With HISS, we obtain for an O vacancy with 2 N replacing 2 neighboring O near the a-SiO2/a-InGaZnO4 interface (model 2) (2.3 Å from interface 1 on the amorphous InGaZnO4 side) (remark: one site in one model; the defect moves or rebonds away from this site; an unsure charge correction; a lower structure may be missing; a nearby site is lower; a lower state of another sort isn't counted; includes a wider rearrangement of the stack; its depth differs with its charge; not checked against measurements) a ΔE_pass vs. gas-phase N2 and O2 molecules, negative if exothermic, EF at the mid-gap of a-InGaZnO4 of 6.62 eV.